Calculated properties

HSE06+rVV10 on r2SCAN+rVV10 geometries run on one silver atom on a free-standing graphene sheet with a 21.8° tilt boundary of 5- and 7-membered carbon rings (remark: not checked against measurements) finished: trans-sheet penetration energy barrier measured from the as-landed position = 8.49 eV
r2SCAN+rVV10 run on AlMe2Cl adsorbed on bare monoclinic WO3(001), coverage 0.92 per nm², reacted: split into AlCH3Cl (on O and W) and CH3 (on O), 1 Al-C bond opened (remark: not checked against measurements; electrons probably enter the slab's conduction band, so it's sensitive to the cell and method; counts from the monomer, though the vapour can be largely dimers; other products may be lower) finished: energy change on reactive adsorption of the gas-phase molecule (negative if exothermic) = -2.68 eV
optB88-vdW//rev-vdW-DF2 run on cyclic CH(O)CHCHCHCH adsorbed on the Mo(321) surface (remark: the same calculation in rev-vdW-DF2 missed its lab check) finished: formation energy relative to H2O(g), CH4(g) and H2(g) = 3.21 eV
RPBE//r2SCAN+rVV10 run on copper (111) surface, bare before adsorption, with 9.1 × 10¹⁴ O atoms/cm² adsorbed, removal of one surface atom as CuO(g), 0.66 nm² slab cell (remark: not checked against measurements; a rebuilt layer, which a real surface needn't reach; an upper bound) finished: removal energy at the easiest site found, with any ligands taken from the surface = 3.60 eV
r2SCAN+rVV10 run on tetragonal (P42/nmc) Hf0.5Zr0.5O2 with Ge on 3.12% of the cation sites and uncompensated vacancies on 3.12% of the O sites, stress-free, one quasi-random Zr16Hf15GeO62 cell finished: crystal volume per cation-sublattice site = 33.27 Å3
PBE0-D3(BJ)/SMD//B3LYP-D4 run on aqueous cleavage of the Si-O bond of SiF3-OSO2OH (a cluster model of SiO2 in sulfuric acid) by water, associative mechanism, in pure water, 3 extra water molecules treated explicitly (remark: this method missed its lab check) finished: product-complex free energy at 25 °C, referenced to the free reactants = -79.7 kJ/mol
ωB97M-V//PBE0-D3(BJ) run on gas-phase reaction Ca(nacnac)2 → Ca(nacnac) + nacnac, nacnac: N,N'-dimethyl-2,4-pentanediiminato (remark: not checked against measurements) finished: bond dissociation enthalpy (BDE) at 298 K = 429.3 kJ/mol, free energy change ΔG for the reaction at 298 K, 1 bar = 368 kJ/mol, free energy change ΔG for the reaction at 500 K, 1 bar = 324 kJ/mol, free energy change ΔG for the reaction at 700 K, 1 bar = 280 kJ/mol
RPBE run on [1-100] symmetric tilt grain boundary with (22-41) boundary plane in hcp Re (remark: the same calculation in r2SCAN missed its lab check; a lower structure may exist) finished: σ_GB (grain boundary energy) = 1.583 J m-2
scalar-relativistic r2SCAN run on isolated neutral C–Xe diatomic system, best candidate found for the electronic ground state finished: energy of the HOMO with the atoms 0.15 Å apart = -1.54 eV, energy of the HOMO with the atoms 0.2 Å apart = -4.57 eV, energy of the HOMO with the atoms 0.25 Å apart = -5.16 eV, energy of the HOMO with the atoms 0.3 Å apart = -4.30 eV, energy of the HOMO with the atoms 0.35 Å apart = -2.46 eV, energy of the HOMO with the atoms 0.4 Å apart = -3.28 eV
PBEsol ΔSCF on r2SCAN+rVV10 geometries run on bare Ir(111), surface Ir atom (bonded to 9 Ir, and to N of the adsorbate; 0.1 Å above the adsorbate-free surface's top heavy atom; one of 2 alike) beside intact adsorbed NH2, coverage 0.98 per nm² finished: Ir 4f7/2 core-level binding energy (CLBE, Fermi-level reference, aligned to one measured peak) = 60.65 eV, Ir 4f7/2 relative binding energy (substrate line set to zero) = -0.16 eV
rev-vdW-DF2//r2SCAN+rVV10 run on clean (111) surface of platinum, reaction MoCl5 → MoCl4* + Cl* at a full inhibitor layer of acetic acid (bound by AcOH → C2H3O2* + ½ H2; 7.2 per nm²), less one molecule per cell,, in-plane cell area 1.67 nm² (remark: not checked against measurements; the inhibitors move aside, over an unknown barrier) finished: ΔE_TS (vs. separated reactants) = 0.46 eV, increase in TS energy caused by the inhibitor, relative to the uninhibited surface, each at its best site = 2.82 eV, adsorbed-product state energy with respect to the isolated reactants = 0.43 eV
HSE06 ΔSCF on r2SCAN geometries run on diamond-cubic Ge [#227], Si substitutional next to a C substitutional (Si_{Ge}–C_{Ge}), at the measured lattice, charge 0, atom: Si with 1 C at 1.98 Å and 3 Ge at 2.46 Å, part of the defect (remark: such values missed their lab check; one k-point can split like atoms by about 0.3 eV; the frozen core may make Si's shifts 10 to 20% too large) finished: Si 2p core-level binding energy shift relative to substitutional Si on the Ge site in charge state 0 = 0.53 eV
TASK run on P on In's site near the interface of HfO2 on In-terminated InP(001), 3.6 Å into the InP from interface 1, the upper cation-terminated (001) face of InP against HfO2, at a site bonded to 4 P (remark: one site in one model; includes a wider rearrangement of the stack; its depth differs with its charge; the same calculation in HSE06 missed its lab check) finished: effective correlation energy U_eff at charge state +1 = -0.24 eV
scalar-relativistic PBE0 run on an isolated pair of neutral As and Ba atoms, lowest electronic state found, relative to the separate atoms (remark: not checked against measurements) finished: pair interaction energy at an interatomic distance of 1.3 Å = 68.49 eV, pair interaction energy at an interatomic distance of 1.4 Å = 46.34 eV, pair interaction energy at an interatomic distance of 1.5 Å = 31.08 eV, pair interaction energy at an interatomic distance of 1.6 Å = 20.62 eV, pair interaction energy at an interatomic distance of 1.8 Å = 8.489 eV, pair interaction energy at an interatomic distance of 2 Å = 2.558 eV
r2SCAN-D4//ωB97X-D3(BJ) run on gas-phase dissociative ionization e⁻ + InH2Et → InH2⁺ + C2H5 + 2 e⁻ (remark: not checked against measurements) finished: thermodynamic threshold energy at 0 K = 9.00 eV
binary-encounter-Bethe (BEB) theory on Hartree-Fock orbitals with an ωB97M-V threshold run on gaseous InMe3(NCMe), name: (acetonitrile)trimethylindium (remark: not checked against measurements) finished: ionization rate constant K_iz for Maxwellian electrons at T_e = 2 eV = 8.8e-16 m³/s, ionization rate constant K_iz for Maxwellian electrons at T_e = 3 eV = 5.5e-15 m³/s, ionization rate constant K_iz for Maxwellian electrons at T_e = 5 eV = 3e-14 m³/s, ionization rate constant K_iz for Maxwellian electrons at T_e = 10 eV = 1.4e-13 m³/s